First-principles data

| formula | space group | method | remark | mixing energy relative to BaMgCu2 and BaZnCu2 in the R-3m structure [meV per atom] |
|---|---|---|---|---|
| Ba3Mg2ZnCu6 | C2/m | HSEsol | doubtful: it includes the strain energy of another functional's geometry | 3.900 |